r2SCAN predicts that the (10-10) surface of IrCr6ScTe12 in P-31m has a surface energy of 0.6 J/m².
r2SCAN gives the (01-11) surface of AgGaS2 in P3m1 (remark: may be polar) a surface energy of 0.2 J/m².
r2SCAN gives the (10-10) surface of Sn9Au6Li in P3m1 a surface energy of 0.5 J/m².
r2SCAN predicts that the (041) surface of Sn4In2NiLu2 in Cmmm (spin-restricted) has a surface energy of 0.9 J/m².
r2SCAN gives the (110) surface of Sc3HfH8 in Cmmm a surface energy of 1.1 J/m².
r2SCAN predicts that the (102) surface of LiCo2MoN4 in I-42m has a surface energy of 1.4 J/m².
r2SCAN gives the (001) surface of Ni4Ti7SiB12 in Pmmm (spin-restricted) a surface energy of 2.0 J/m².
r2SCAN predicts that the (10-11) surface of SrAuP in P63/mmc has a surface energy of 0.8 J/m².
r2SCAN predicts that the (010) surface of HfCuKS3 in Cmcm has a surface energy of 0.3 J/m².
r2SCAN predicts that the (01-18) surface of Co4Si7 in R-3m (spin-restricted) has a surface energy of 1.8 J/m².
r2SCAN predicts that the (103) surface of CuMnFeO4 in P4122 (remark: may be polar) has a surface energy of 1.2 J/m².
r2SCAN+rVV10 predicts that the (105) surface of Mn2Ba3As2Te2 in I4/mmm has a surface energy of 0.7 J/m².
r2SCAN+rVV10 gives the (001) surface of Sn2HgSbAs in Imma a surface energy of 0.3 J/m².
PBEsol predicts that the (111) surface of PrH3 in Pnnm has a surface energy of 0.8 J/m².
r2SCAN gives the (0001) surface of Co4Fe3 in R3 a surface energy of 2.4 J/m².
r2SCAN gives the (20-1) surface of B2S3 in Cm a surface energy of 0.0 J/m².
r2SCAN gives the (310) surface of Nb2FeMnLaCa2SrO12 in Cc (remark: may be polar) a surface energy of 1.1 J/m².
r2SCAN predicts that the (100) surface of LaCo4B4 in P42/n (no spin) has a surface energy of 1.8 J/m².
r2SCAN predicts that the (111) surface of ScBe4C2N in P21/m has a surface energy of 1.4 J/m².
PBEsol predicts that the (221) surface of Pt3BiO4 in Pm-3n has a surface energy of 0.4 J/m².
r2SCAN+rVV10 gives the (120) surface of Hg4Po3Te in Pm (remark: perhaps lowered by a distortion) a surface energy of 0.2 J/m².
r2SCAN gives the (102) surface of Al2GaMnAs4 in I-42m a surface energy of 0.8 J/m².
r2SCAN gives the (001) surface of BeCo2Fe3 in P4/mmm a surface energy of 2.3 J/m².
r2SCAN predicts that the (01-18) surface of Ti4CrMnInAl in R3m has a surface energy of 1.8 J/m².